Computed values

formula & space group & system & theory & remark & result \\
\hline
Sr2NbO4 & I4/mmm & neutral vacancy on the Nb sublattice, 35-atom cell & DFT-r2SCAN & - & density of states within about 0.4 eV of the Fermi level 0.000 states/eV per atom \\
TiMoNi2Al4 & Pmm2 & W at the Mo position, 1 in 4 & DFT (LDA) & - & density of states within about 0.4 eV of the Fermi level 0.676 states/eV per atom \\
SrMg5In2 & Immm & Ge at the In position, 1 in 6 & MS2 & - & density of states within about 0.4 eV of the Fermi level 0.363 states/eV per atom \\
Sr3TaAl2O9 & P-3m1 & Zn at the Al position, 1 in 6 & DFT-r2SCAN & - & density of states within about 0.4 eV of the Fermi level 0.461 states/eV per atom \\
Mg4In4Sn & I4/mmm & - & r2SCAN+rVV10 & - & density of states within about 0.4 eV of the Fermi level 0.373 states/eV per atom \\
LaIr2CoAl4 & R-3m & - & DFT-PBEsol & - & density of states within about 0.4 eV of the Fermi level 0.433 states/eV per atom \\
Cr5Te6Se2 & C2/m & V substituting for Cr (next to 1 Cr, 1 Se and 5 Te), 1 in 10 & DFT-r2SCAN & - & density of states within about 0.4 eV of the Fermi level 0.343 states/eV per atom; spin polarisation near the Fermi level 59.29 %; net spin moment of the cell 27.67 μB; largest spin moment on one atom 3.324 μB \\
Na2CoSe2 & Ibam & neutral Se-on-Co antisite, 30-atom cell & DFT-r2SCAN & not the ground state & density of states within about 0.4 eV of the Fermi level 0.333 states/eV per atom; spin polarisation near the Fermi level -15.71 %; net spin moment of the cell 15.39 μB; largest spin moment on one atom 2.359 μB \\
MgYRh & Pnma & - & DFT-PBEsol & - & density of states within about 0.4 eV of the Fermi level 0.514 states/eV per atom \\
CuAl2-type AgIn2 & - & - & WC & - & density of states within about 0.4 eV of the Fermi level 0.402 states/eV per atom \\
YAu2GaAl & P4/nmm & neutral vacancy on the Y sublattice, 30-atom cell & DFT-r2SCAN & - & density of states within about 0.4 eV of the Fermi level 0.412 states/eV per atom \\
Fe4Ir3Ni & C2/m & Co at the Ir position (next to 8 Fe and 4 Ni), 1 in 12 & HSE12s & not the ground state & density of states within about 0.4 eV of the Fermi level 0.379 states/eV per atom; spin polarisation near the Fermi level -32.45 %; net spin moment of the cell 67.43 μB; largest spin moment on one atom 3.586 μB \\
TaNb2MoS8 & Pmm2 & neutral vacancy on the S sublattice (site 2 of 4), 24-atom cell & rVV10 & - & density of states within about 0.4 eV of the Fermi level 0.474 states/eV per atom \\
Ta2V2GeSi & P4mm & Nb substituting for Ta (next to 4 Ge and 1 Si), 1 in 8 & mBEEF & - & density of states within about 0.4 eV of the Fermi level 0.525 states/eV per atom \\
FeZnSnO4 & Imma & - & optPBE-vdW & - & density of states within about 0.4 eV of the Fermi level 0.346 states/eV per atom; spin polarisation near the Fermi level -93.85 %; largest spin moment on one atom 3.596 μB \\
ZrMnGa5 & P4/mmm & neutral Zr-on-Ga antisite (11-fold site), 28-atom cell & DFT-PBEsol & - & density of states within about 0.4 eV of the Fermi level 0.555 states/eV per atom; spin polarisation near the Fermi level -11.60 %; net spin moment of the cell 1.423 μB; largest spin moment on one atom 0.729 μB \\
hexagonal dipalladium silicide & - & Al at the Pd position (11-fold site), 5.56% Al & HISS & - & density of states within about 0.4 eV of the Fermi level 0.148 states/eV per atom \\
AuAgSb & F-43m & neutral vacancy on the Sb sublattice, 24-atom cell & DFT-r2SCAN & - & density of states within about 0.4 eV of the Fermi level 0.356 states/eV per atom \\
Mo3Ir & Pm-3n & Li at the Ir position, 1 in 8 & vdW-DF & - & density of states within about 0.4 eV of the Fermi level 1.027 states/eV per atom \\
RuIr3Si2 & Pmc21 & Ni substituting for Si (10-fold site), 25% Ni & DFT-HSE06 & - & density of states within about 0.4 eV of the Fermi level 0.477 states/eV per atom \\
AgGaSn2 & P4/mmm & Ge at the Sn position, 5% Ge & WC & doubtful & density of states within about 0.4 eV of the Fermi level 0.359 states/eV per atom \\
Mn2Co5Ni & I4/mmm & V substituting for Mn, 1 in 8 & r2SCAN+rVV10 & doubtful & density of states within about 0.4 eV of the Fermi level 0.791 states/eV per atom; spin polarisation near the Fermi level -50.69 %; net spin moment of the cell 59.03 μB; largest spin moment on one atom 3.499 μB \\
LaCoIn5 & P4/mmm & Fe at the Co position, 1 in 4 & DFT-PBEsol & - & density of states within about 0.4 eV of the Fermi level 0.512 states/eV per atom; spin polarisation near the Fermi level -8.35 %; net spin moment of the cell 0.877 μB; largest spin moment on one atom 1.530 μB \\
CrPt2Ni & I-4m2 & Co at the Ni position, 1 in 8 & DFT-r2SCAN & - & density of states within about 0.4 eV of the Fermi level 0.994 states/eV per atom; spin polarisation near the Fermi level -11.88 %; net spin moment of the cell 4.954 μB; largest spin moment on one atom 3.032 μB \\